DFT results

- GaN(10-10) with all outermost Ga and N atoms singly capped by F and H respectively, etch step *Ga + *NH + HF(g) + NH3(g) → *Ga-F + *NH-H + NH3(g) (HF splitting its H-F bond over Ga and NH, with NH3 as the proton's relay), simulation box with 0.99 nm² in-plane area: r²SCAN+rVV10 (remark: the saddle covers only a later part of the step) Ga-F distance at the transition state (a bond that the reaction forms) 1.90 Å, N-H distance at the transition state (a bond that the reaction forms, shorter of two) 1.02 Å, N-H distance at the transition state (a bond that the reaction forms, longer of two) 1.13 Å, F-H distance at the transition state (a bond that the reaction breaks) 2.39 Å, N-H distance at the transition state (a bond that the reaction breaks) 1.60 Å